Computed values

## MnCo2Al4 (R-3m)
PBEsol results
remark: not the ground state
C13: 69.04 GPa
C33: 276.9 GPa
C44: 80.35 GPa
maximum spin magnetic moment on a single atom: 2.684 μB
Poisson's ratio νH in the Hill approximation: 0.259
aggregate compressional wave velocity VP: 7.170 km/s

## MgAgZn2 (I-4m2)
PBEsol results
C13: 75.06 GPa
C33: 85.07 GPa
C44: 37.03 GPa
isotropically averaged Drude plasma energy: 7.383 eV
ħω_p,ab: 7.661 eV
intraband plasma frequency ωp (E ∥ c): 6.792 eV

## MgSnS2 (P3m1)
BEEF-vdW results
C13: 26.86 GPa
C33: 62.81 GPa
C44: 16.46 GPa
Poisson's ratio νH in the Hill approximation: 0.310
aggregate compressional wave velocity VP: 4.461 km/s
speed of sound (shear waves, polycrystal): 2.340 km/s

## ordered In0.2Al0.8Sb0.2As0.8 (R3m)
PBEsol results
C13: 34.59 GPa
C33: 124.8 GPa
C44: 29.69 GPa
Poisson's ratio νH in the Hill approximation: 0.274
Vickers hardness (empirical model): 5.115 GPa
aggregate compressional wave velocity VP: 5.052 km/s

## MgAg2SiSe4 (I-4)
HSE06 results
C13: 43.62 GPa
C33: 62.22 GPa
C44: 20.77 GPa
Poisson's ratio νH in the Hill approximation: 0.357
aggregate compressional wave velocity VP: 3.864 km/s
speed of sound (shear waves, polycrystal): 1.821 km/s

## TiSHI (R3m)
rVV10 results
C13: 11.91 GPa
C33: 55.91 GPa
C44: 8.51 GPa
Poisson's ratio νH in the Hill approximation: 0.285

## LaYCu2O2Te2 (P4mm)
HSE06 results
C13: 48.93 GPa
C33: 93.85 GPa
C44: 18.79 GPa
Poisson's ratio νH in the Hill approximation: 0.320

## Zn3Se2Te (P3m1)
optPBE-vdW results
C13: 27.98 GPa
C33: 93.43 GPa
C44: 20.27 GPa
Poisson's ratio νH in the Hill approximation: 0.294
aggregate compressional wave velocity VP: 3.955 km/s
speed of sound (shear waves, polycrystal): 2.135 km/s

## Mn2Pb (P63/mmc)
PBEsol results
C13: 23.41 GPa
C33: 187.2 GPa
C44: 29.73 GPa
highest Γ-point phonon frequency of the simulation cell: 221.0 cm⁻¹
maximum spin magnetic moment on a single atom: 3.219 μB
Poisson's ratio νH in the Hill approximation: 0.348

## HfIr2In (I4/mmm)
PBEsol results
C13: 176.2 GPa
C33: 346.6 GPa
C44: 117.9 GPa
isotropically averaged Drude plasma energy: 5.312 eV
ħω_p,ab: 2.455 eV
intraband plasma frequency ωp (E ∥ c): 8.521 eV

## LaLuS2 (P4/mmm)
PBEsol results
C13: 23.62 GPa
C33: 250.6 GPa
C44: 17.63 GPa
isotropically averaged Drude plasma energy: 6.249 eV
ħω_p,ab: 6.200 eV
intraband plasma frequency ωp (E ∥ c): 6.345 eV

## Cd4BeSeTe4 (I-4m2)
PBEsol results
C13: 39.62 GPa
C33: 63.71 GPa
C44: 21.88 GPa
Poisson's ratio νH in the Hill approximation: 0.339
aggregate compressional wave velocity VP: 3.458 km/s
speed of sound (shear waves, polycrystal): 1.707 km/s

## VNO5 (P4/nmm)
rVV10 results
C13: 31.27 GPa
C33: 65.32 GPa
C44: 16.45 GPa
Poisson's ratio νH in the Hill approximation: 0.300

## hexagonal Na3P (P63/mmc)
PBEsol results
C13: 6.84 GPa
C33: 61.84 GPa
C44: 11.25 GPa
Poisson's ratio νH in the Hill approximation: 0.253
aggregate compressional wave velocity VP: 5.079 km/s
speed of sound (shear waves, polycrystal): 2.920 km/s

## CdVPd2 (P4/mmm)
PBEsol results
C13: 134.3 GPa
C33: 234.8 GPa
C44: 84.41 GPa
isotropically averaged Drude plasma energy: 5.056 eV
ħω_p,ab: 4.929 eV
intraband plasma frequency ωp (E ∥ c): 5.300 eV

## Rb2InBiI6 (R3)
HSE06 results
C13: 8.75 GPa
C33: 11.23 GPa
C44: 6.46 GPa
Poisson's ratio νH in the Hill approximation: 0.333
aggregate compressional wave velocity VP: 1.965 km/s
speed of sound (shear waves, polycrystal): 0.983 km/s

## LuZnGa2 (P4/mmm)
HSE06 results
C13: 42.15 GPa
C33: 150.4 GPa
C44: 62.06 GPa
Poisson's ratio νH in the Hill approximation: 0.196
aggregate compressional wave velocity VP: 4.203 km/s
speed of sound (shear waves, polycrystal): 2.585 km/s

## PbCdSTe (R3m)
PBEsol results
C13: 6.84 GPa
C33: 25.82 GPa
C44: 13.91 GPa
Poisson's ratio νH in the Hill approximation: 0.338
aggregate compressional wave velocity VP: 2.444 km/s
speed of sound (shear waves, polycrystal): 1.210 km/s

## Pt3Ni2In (P4/mmm)
PBEsol results
C13: 208.5 GPa
C33: 232.6 GPa
C44: 89.84 GPa
maximum spin magnetic moment on a single atom: 0.616 μB
Poisson's ratio νH in the Hill approximation: 0.393
aggregate compressional wave velocity VP: 4.233 km/s

## SrCaNCl (P-3m1)
SG4 results
C13: 27.00 GPa
C33: 107.7 GPa
C44: 28.09 GPa
Poisson's ratio νH in the Hill approximation: 0.249
aggregate compressional wave velocity VP: 5.336 km/s
speed of sound (shear waves, polycrystal): 3.084 km/s

## Cs2SN2 (R-3m)
LDA results
C13: 9.72 GPa
C33: 55.70 GPa
C44: 11.41 GPa
Poisson's ratio νH in the Hill approximation: 0.279
aggregate compressional wave velocity VP: 3.052 km/s
speed of sound (shear waves, polycrystal): 1.689 km/s

## TiSn2C3 (P63mc)
PBEsol results
C13: 75.43 GPa
C33: 261.3 GPa
C44: 47.05 GPa
Poisson's ratio νH in the Hill approximation: 0.300
aggregate compressional wave velocity VP: 6.265 km/s
speed of sound (shear waves, polycrystal): 3.348 km/s

## Sr2TeI2 (P-3m1)
vdW-DF-cx results
C13: 11.44 GPa
C33: 20.95 GPa
C44: 8.87 GPa
Poisson's ratio νH in the Hill approximation: 0.271

## Al6P5As (P3m1)
PBEsol results
C13: 45.68 GPa
C33: 161.4 GPa
C44: 39.13 GPa
Poisson's ratio νH in the Hill approximation: 0.276
Vickers hardness (empirical model): 6.706 GPa
aggregate compressional wave velocity VP: 7.441 km/s

## ScCuAg (I4mm)
PBEsol results
C13: 82.88 GPa
C33: 183.3 GPa
C44: 54.03 GPa
isotropically averaged Drude plasma energy: 4.472 eV
ħω_p,ab: 4.658 eV
intraband plasma frequency ωp (E ∥ c): 4.075 eV

## B4P2AsSb (P-4m2)
PBEsol results
C13: 74.05 GPa
C33: 282.1 GPa
C44: 143.2 GPa
Poisson's ratio νH in the Hill approximation: 0.160
Vickers hardness (empirical model): 19.03 GPa
aggregate compressional wave velocity VP: 8.181 km/s

## Mn2Pt3 (I4/mmm)
r2SCAN results
remark: not the ground state
C13: 162.8 GPa
C33: 245.4 GPa
C44: 95.58 GPa
maximum spin magnetic moment on a single atom: 4.123 μB
Poisson's ratio νH in the Hill approximation: 0.327
aggregate compressional wave velocity VP: 4.354 km/s

## Zn2GaPN4 (I-4)
PBEsol results
C13: 156.4 GPa
C33: 276.4 GPa
C44: 147.2 GPa
Poisson's ratio νH in the Hill approximation: 0.273
aggregate compressional wave velocity VP: 7.693 km/s
speed of sound (shear waves, polycrystal): 4.299 km/s

## Li3CuCl4 (R3m)
PBEsol results
C13: 21.53 GPa
C33: 48.67 GPa
C44: 7.02 GPa
Poisson's ratio νH in the Hill approximation: 0.373
aggregate compressional wave velocity VP: 4.293 km/s
speed of sound (shear waves, polycrystal): 1.932 km/s

## In5Ga2P7 (R3m)
PBEsol results
C13: 39.43 GPa
C33: 138.7 GPa
C44: 31.34 GPa
Poisson's ratio νH in the Hill approximation: 0.282
Vickers hardness (empirical model): 5.398 GPa
aggregate compressional wave velocity VP: 5.050 km/s

## NaAlS2 (I-42d)
PBEsol results
C13: 32.20 GPa
C33: 29.94 GPa
C44: 22.25 GPa
Poisson's ratio νH in the Hill approximation: 0.352
aggregate compressional wave velocity VP: 4.929 km/s
speed of sound (shear waves, polycrystal): 2.355 km/s

## HfZrCN (P4/mmm)
r2SCAN results
C13: 110.6 GPa
C33: 574.5 GPa
C44: 183.9 GPa
Poisson's ratio νH in the Hill approximation: 0.197
aggregate compressional wave velocity VP: 7.234 km/s
speed of sound (shear waves, polycrystal): 4.444 km/s